RPBE//rev-vdW-DF2 predicts that AlI3 adsorbed on Al-terminated θ-CuAl2(001) precovered with 15.7 Al per nm² (1.46 nm² cell) (remark: the same calculation in rev-vdW-DF2 missed its lab check on clean surfaces; an adsorbed state may be short-lived) has an adsorbate binding energy (negative = attractive) of -0.99 eV and an E$_{ads}$ − E$_{ads}$(clean surface), positive if weaker of 0.31 eV.
a collision-limit estimate on PBE0-D3(BJ) gives the gas-phase reaction GaH3(AsH3) → GaH3 + AsH3 (remark: not checked against measurements) a log10 of the upper-bound first-order rate constant (s⁻¹) in the high-pressure limit at 200 °C of 11.2, a log10 of the upper-bound first-order rate constant (s⁻¹) in the high-pressure limit at 300 °C of 12.0 and a log10 of the upper-bound first-order rate constant (s⁻¹) in the high-pressure limit at 400 °C of 12.5.
r2SCAN predicts that an O atom (bonded to 3 In and 1 Zn; 3.20 Å from the defect) at an O vacancy holding one H (charge -1; as H on metal; the missing O was bonded to 1 In, 1 Ga and 1 Zn; nearest metals Zn at 1.6 Å, In at 2.0 Å, Ga at 2.5 Å, Zn at 3.1 Å and Zn at 3.5 Å) in a-InGaZnO$_4$ model prepared by cooling at 270 K/ps (remark: not checked against measurements; a learned potential made the glass; it may ionize in a larger cell; metals trap two of the electrons, and in HSE06 such forms are almost never as stable as charge +1; includes a lasting rearrangement of the glass; without the cell's charged background, about 0.2 eV higher per unit of positive charge; with the core hole its sign may differ) has an O 1s BE shift (initial state only) vs. mean O BE of the defect-free film of -0.21 eV and an initial-state oxygen 1s core-electron binding energy minus that of the same atom without the defect of -0.09 eV.
r2SCAN+rVV10 predicts that planar-constrained hexagonal h-GaN with 25% of the cations replaced by Gd (relaxed lattice parameters and positions (zero stress), one Ga$_{36}$Gd$_{12}$N$_{48}$ SQS, no configurational averaging) has an average Bader charge per Ga atom of 1.64 e, an average Bader charge per Gd atom of 1.90 e and an average Bader charge per N atom of -1.70 e.
RPBE-D3//r2SCAN+rVV10 predicts that EtSH adsorbed on bare wurtzite ZnO(10-10) (molecularly adsorbed at 0.75 per nm²) (remark: not checked against measurements; at best metastable, as a reacted form is lower in r2SCAN+rVV10) has an electronic adsorption energy ΔE$_{ads}$, exothermic negative of -1.18 eV.
r2SCAN+rVV10 gives the reaction B2H6(g) → BH3* + BH3(g) (dissociative adsorption; one BH3 stays on the Si atom) at the two atoms of one dimer (bare Si and bare As) on hydrogen-passivated (2×1) reconstruction of the silicon (001) surface, outside the reaction site (lateral cell area of 2.36 nm²) a zero-point energy correction to the adsorption energy before reaction of 0.02 eV and a ZPE contribution to the overall reaction energy, with reactants and products both at infinite separation of -0.24 eV.
ωB97M-V//ωB97X-D3(BJ) predicts that the gas-phase dissociative ionization e⁻ + c-C4F7 → c-C4F6 + F⁺ + 2 e⁻ (parent molecule: heptafluorocyclobutyl radical) (remark: not checked against measurements) has an E$_{th}$ (thermochemical, 0 K) of 19.72 eV.
harmonic transition-state theory on rev-vdW-DF2 gives the reaction SiCl* + H* → HCl* + Si* on Si-terminated TiSi(210) (axes b < c < a) (remark: this method missed its lab check on barriers; only an estimate, as no saddle converged) a 200 °C forward rate constant per site at unit coverages, log10(k/s⁻¹) of -2.4, a 300 °C forward rate constant per site at unit coverages, log10(k/s⁻¹) of 0.3, a 400 °C forward rate constant per site at unit coverages, log10(k/s⁻¹) of 2.2 and a common logarithm of the rate constant of the back reaction in s⁻¹ per site, at 300 °C and unit coverages of 7.8.
B2GP-PLYP-D3(BJ)//ωB97X-D3(BJ) predicts that the gas-phase dissociation IrOBr → IrBr + O (remark: not checked against measurements) has a bond dissociation energy at 0 K of 5.48 eV.
r2SCAN-D4/SMD//B3LYP-D4 predicts that HF attack in aqueous solution that breaks the Si–Si bond of Si(OH)$_2$-Si on a (100)-type edge of a ten-atom silicon cage passivated with hydrogen (associative pathway, 3 additional explicit waters, etchant concentration 1 mol/L) (remark: this method missed its lab check; the vibrations don't confirm a saddle) has a ΔG$_{TS2}$ (Si-Si breaking, T = 25 °C, relative to the free reactants) of 54.6 kJ/mol.
optB88-vdW//r2SCAN+rVV10 gives bis(2,4-dimethylpentadienyl)ruthenium adsorbed on a full inhibitor layer of butanethiol (bound by BuSH → C4H9S* + ½ H2; 5.7 per nm²) on Ru(0001) (clean surface) (slab cell with a surface area of 1.57 nm²) (remark: not checked against measurements) a molecular ΔE$_{ads}$ (negative for binding) of -0.73 eV.
PBEsol + Boltzmann transport predicts that NiAs-type IrSn in P6$_3$/mmc (remark: the same calculation in r2SCAN missed its lab check) has an a-axis electron mean free path at 295 K, ρλ/ρ$_{ph}$ of 12.8 nm, a c-axis electron mean free path at 295 K, ρλ/ρ$_{ph}$ of 8.41 nm, a current-weighted average electronic mean free path in the a direction at 295 K of 13.4 nm and a current-weighted electron mean free path along the c axis at 295 K of 10.5 nm.
PBEsol at r2SCAN's lattice gives the O$_{\mathrm{i}}$-As$_{\mathrm{Si}}$ complex in quartz (SiO$_2$) in P3$_2$21 (charge 0, C1 symmetry, atom: the defect's O, with 1 As and 3 O as neighbours) an Einstein frequency along the stiffest axis (all other atoms fixed) of 707 1/cm.
r2SCAN ΔSCF on HSE06 geometries predicts that an N atom (bonded to 3 Si at 1.72 to 1.93 Å; 1.9 Å from the defect's centre; 1.3 Å into the amorphous Si3N4 from the interface) at a Si dangling bond (backed by three N) (charge -1; 2.3 Å into the amorphous Si3N4 from the interface) in a stack of SiO$_2$ over Si$_3$N$_4$ (model #2) (remark: atoms' shifts narrowly missed their lab check; one small model of the interface) has a ΔBE(N 1s) vs. the interior mean of defect-free amorphous Si$_3$N$_4$ of -1.13 eV.
r2SCAN on r2SCAN+rVV10 geometries predicts that a C atom (bonded to H, N and C; one of 2 alike) of intact adsorbed pyridine on bare, unpassivated (0001) surface of the α polymorph of Al$_2$O$_3$ (adsorption density 0.73 nm⁻²) (remark: less sure, as electrons probably drifted into a level that the hole pulls down) has a Bader charge on C in the core-hole state, including the charge of the hole of -0.69 e and a Bader electrons gained by the adsorbate upon core-hole creation (overestimates the charge transfer) of 0.22.
HSE06 predicts that polar orthorhombic (Pca21) HfO2 with Ti on 9.38% of the cation sites (stress-free, one quasi-random Hf29Ti3O64 cell, single domain, axis 1 the long one and 3 along the polarization as counted from fluorite) (remark: not checked against measurements) has a d33 piezoelectric coefficient of -2.5 pm/V, a d31 piezoelectric coefficient of -11.6 pm/V, a d32 piezoelectric coefficient of -1.4 pm/V, a d15 piezoelectric coefficient of -9.8 pm/V, a d24 piezoelectric coefficient of 5.2 pm/V and an effective piezoelectric coefficient d33,f of a clamped film along c of -4.71 pm/V.
LDA predicts that polar orthorhombic (Pca21) HfO2 with Mg on 3.12% of the cation sites and compensating vacancies on 1.56% of the O sites ((001) film at -3% biaxial strain, one quasi-random Hf31MgO63 cell, uniform polarization reversal through the tetragonal structure) (remark: not checked against measurements) has a polarization switching barrier of 62.5 meV per formula unit, an end-point energy difference of the switching path (final minus initial) at fixed dopant arrangement of 12.8 meV per formula unit and a c-axis spontaneous polarization, half the polarization change on switching of 60.4 μC/cm2.
r2SCAN on HSE06 geometries gives the point defect Na$_{\mathrm{Ga}}$ in α-GaN (charge 0, spin 1, about Cs symmetry, nucleus: Ga with 4 N at 1.93 to 1.96 Å, 1.96 Å from the atom with the most spin, mean of 2 alike) (remark: the isotropic part lacks core polarization; in a test radical the isotropic part was over 25% off the all-electron value) a ⁶⁹Ga isotropic hyperfine coupling of -46.7 MHz and a dipolar hyperfine coupling T(⁶⁹Ga) (A∥ = A$_{iso}$ + 2T) of 1.10 MHz.
r2SCAN gives a Zn atom (bonded to 4 O; 3.93 Å from the defect) at interstitial H (charge -1; as H on metal; nearest metals Zn at 1.6 Å, Zn at 1.9 Å, In at 2.9 Å, Zn at 3.0 Å and Zn at 3.0 Å) in In-Zn-O in the amorphous phase (In:Zn at. ratio 1:3) (remark: not checked against measurements; a learned potential made the glass; usually not the lowest form at this charge; without the cell's charged background, about 0.2 eV higher per unit of positive charge; with the core hole its sign may differ) a Zn 1s BE shift (initial state only) vs. mean Zn BE of the defect-free film of -0.15 eV and an initial-state zinc 1s core-electron binding energy minus that of the same atom without the defect of 0.14 eV.
rev-vdW-DF2 gives the reaction ScCp2* + AlH(CH3)2Cl* → ScHCp2* + Al(CH3)2Cl* on Al/Sc-terminated Al3Sc(111) (remark: this method missed its lab check; the saddle is only one stage's, and another may be higher; DFT didn't follow the whole path) an energy barrier measured from the isolated adsorbed reactants of 0.86 eV.
CCSD(T)//ωB97X-D3(BJ) gives loss of a neutral Al atom on electron ionization of gaseous Al(OH) to leave OH⁺ and 2 free electrons (remark: not checked against measurements) an E$_{th}$ (thermochemical, 0 K) of 18.55 eV.
r2SCAN+rVV10//rev-vdW-DF2 gives the reaction Al(CH3)2Cl2* → Al(CH3)2Cl* + Cl* on Al/Ir-terminated IrAl(110) (remark: the same calculation in rev-vdW-DF2 missed its lab check) a transition-state energy relative to the adsorbed reactant of 0.23 eV.
LAK on r2SCAN geometries predicts that an O atom (bonded to 3 In and 1 Zn at 1.94 to 2.22 Å) in amorphous InGaZnO_x (In/Ga/Zn molar ratio 10/1/1) (defect-free, melt-quenched sample 2) (remark: such values missed their lab check; a learned potential made the glass) has a nuclear quadrupole coupling constant C_Q of ¹⁷O of -2.14 MHz.
HSE06 gives Ni on Te's site in α-TeO2 in P41212 (remark: this charge state isn't settled) a r$_{min}$(Ni–O), charge state q = +3 of 1.93 angstrom, an off-center displacement of Ni (charge state +3) of 1.17 angstrom, a r$_{min}$(Ni–O), charge state q = +1 of 1.90 angstrom, an off-center displacement of Ni (charge state +1) of 0.87 angstrom, a r$_{min}$(Ni–O), charge state q = -2 of 1.90 angstrom and an off-center displacement of Ni (charge state -2) of 0.30 angstrom.
r2SCAN predicts that a vacancy of C next to a vacancy of C in 4H-SiC in P63mc (on the quasi-cubic site of C and the quasi-cubic site of C, net spin 1 μB at charge +1 and 0 μB at charge 0) (remark: such energies were too low in their lab check) has an E$_{em}$^vert (e⁻ capture, initial q = +1) of 0.82 eV, a vertical defect-to-conduction-band transition energy, initial charge 0 of 1.75 eV, an E$_{em}$ for hole capture at q = 0 (vertical, if radiative) of 0.86 eV and a vertical hole photoionization energy of the defect in charge state +1 of 1.79 eV.
HSE06 gives the P$_{\mathrm{Si}}$-B$_{\mathrm{Si}}$ complex in β-Si$_3$N$_4$ (charge +1, spin 1/2, about C1 symmetry, nucleus: Si with 4 N at 1.71 to 1.82 Å, 1.82 Å from the atom with the most spin) (remark: the isotropic part lacks core polarization) an isotropic part of the ²⁹Si hyperfine tensor of 26.0 MHz and a ²⁹Si anisotropic HFCC A$_{aniso}$ (A∥ = A$_{iso}$ + 2A_aniso) of 0.29 MHz.
rev-vdW-DF2 gives c-[C(CC)CHCHCHCH]* → CHCHCHCHCCC* on Mo(110) a d(C–C) at the saddle point for the bond being cleaved of 2.00 angstrom, a rigid-slab imaginary frequency at the first-order saddle point, given as a positive number of 450 1/cm, a net QTAIM charge on the adsorbate in the transition state of -2.25 e and a ΔZPE‡ (forward) of -0.09 eV.
r2SCAN+rVV10 predicts that polar o-HfO$_2$ with 3.12% of the cations replaced by Sr and 1.56% of the O sites left vacant as compensation ((111) thin film, in-plane biaxial strain +2%, one Hf$_{31}$SrO$_{63}$ quasirandom supercell, homogeneous ferroelectric switching along the Pbcm path in which O²⁻ penetrates the cation planes) has a mean anion–cation relative displacement of 0.739 angstrom and an effective charge per anion over the polarisation reversal path of -2.04 e.
r2SCAN on r2SCAN+rVV10 geometries predicts that a free-standing (100) film of 5 cation layers cut from rock salt (Fm-3m) MgO (bare) (remark: not checked against measurements) has a surface energy (mean of both faces) of 1.1 J/m2, an energy relative to the bulk rock salt (Fm-3m) phase of 240.0 meV per cation and an absolute vacuum-level difference between the two surfaces of 0.00 eV.
transition-state theory on rev-vdW-DF2//r2SCAN+rVV10 predicts that the reaction H* + H* → H2(g) (recombinative desorption) at neighbouring atoms of two dimers in one row (Ge-H and Ge-H) on H-covered Ge(001)-2×1, with one Sn atom as the first atom's partner in its dimer (2.56 nm² cell) (remark: r2SCAN+rVV10 missed its lab check on barriers) has a lg(k/s⁻¹) at 300 °C of 1.9, a lg(k/s⁻¹) at 400 °C of 3.6 and a lg(k/s⁻¹) at 500 °C of 4.8.
r2SCAN+rVV10//rev-vdW-DF2 gives 1,3-CHD* → cyclo[CH$_2$CHCHCHCHCH]* + H* on the W(110) surface (chd: 1,3-cyclohexadiene) (remark: the same calculation in rev-vdW-DF2 missed its lab check) a transition-state energy relative to the adsorbed reactant of 0.26 eV and an apparent activation barrier, referenced to the gas-phase reactant of -2.94 eV.
optB88-vdW//rev-vdW-DF2 predicts that Si(CH3)2 adsorbed on Co(0001) (remark: the same calculation in rev-vdW-DF2 missed its lab check) has a formation energy referenced to gas-phase CH$_4$, SiH$_4$ and H$_2$ of -0.49 eV.